DFT results

[r2SCAN+rVV10] Rb₂Te₂ (Pbam): ρ = 4.58 g/cm³, ΔE vs. competing phases = -26 meV/atom, E_coh = 2.70 eV per atom
[r2SCAN+U] RbKMnCl₅ (P4/nmm): ΔEf = -1.80 eV per atom